Simulation summary

formula  symmetry  system  method  (001) out-of-plane strain [%]
ThCr2Si2  I4/mmm  +3% biaxial strain in the (001) plane  DFT (PBEsol)  -2.663
ScCo6InN2  P4/mmm  -2% isotropic strain within the (001) plane  DFT (PBEsol)  1.617
Co9PtNi2  P4/mmm  +3% isotropic strain within the (001) plane  DFT (PBEsol)  -3.656
Sr2AlTaO6 (strontium aluminum tantalate)  P4/mmm  +2% isotropic strain within the (001) plane  DFT (PBEsol)  -1.247
Na4LiF5  I4/mmm  +1% biaxial strain in the (001) plane  DFT (PBE)  -0.515
Ag2Cu2Al  I4mm  -0.8% biaxial strain in the (001) plane  DFT (PBEsol)  1.502
VTaO4  I4_1md  -1% isotropic strain within the (001) plane  DFT (PBEsol)  0.873
BaSnNb2O6  P4/mmm  -3% biaxial strain in the (001) plane  DFT (PBEsol)  1.982
Pb2HfSnO6  P4mm  -1% isotropic strain within the (001) plane  DFT (PBEsol)  0.876
ZrTi3NbN5  I4mm  -3% isotropic strain within the (001) plane  DFT (PBE)  1.511
BaNiSnTe4  I-4  +0.75% isotropic strain within the (001) plane  DFT (PBE)  -0.605
BaSrZr2O6  P4/mmm  -3% isotropic strain within the (001) plane  DFT-LDA  1.546
Ta2PbSiGe4  P-42m  -2% isotropic strain within the (001) plane  DFT (PBE)  2.657
ScTiCu2  P4/mmm  -2.4% isotropic strain within the (001) plane  DFT (PBEsol)  2.822
TaNbRu6  P4/mmm  -0.8% isotropic strain within the (001) plane  DFT-LDA  0.931
Co3NiSi8  I4/mmm  -2% biaxial strain in the (001) plane  DFT (PBE)  2.641
Cu4CdZnSn2S8  P-42m  -0.5% biaxial strain in the (001) plane  DFT (PBEsol)  0.646
MoSi2-type OsAl2  -  -1.6% isotropic strain within the (001) plane  DFT (PBE)  1.198
Si5C4Ge  I-4  -0.5% isotropic strain within the (001) plane  DFT (PBE)  0.327
RuO2  P42/mnm  +1% biaxial strain in the (001) plane  DFT (PBEsol)  -0.752
rutile SnO2  P42/mnm  +1.5% biaxial strain in the (001) plane  DFT (PBE)  -0.945
In2AlNSb2  I-4m2  -1% isotropic strain within the (001) plane  DFT (PBEsol)  1.674
Li2SrGeS4  I-42m  -1.6% isotropic strain within the (001) plane  DFT-LDA  1.832
Pb3SnRu2O9  P4/mmm  +4.5% biaxial strain in the (001) plane  DFT (PBEsol)  -4.351